| crystal | space group | functional | result |
|---|---|---|---|
| Al1 N1 Sc2 Ti1 | P4/mmm | DFT-r2SCAN | abs. cross section per particle volume (small sphere in water, 400–700 nm) 12 μm²/μm³; abs. cross section per particle volume (small sphere in water, 700–1350 nm) 4.6 μm²/μm³ |
| Cs2KFeF6 | Fm-3m | r²SCAN+U | minimum iron–fluorine bond distance d_min 1.95 angstrom; minimum potassium–fluorine bond distance d_min 2.57 angstrom; minimum cesium–fluorine bond distance d_min 3.21 angstrom |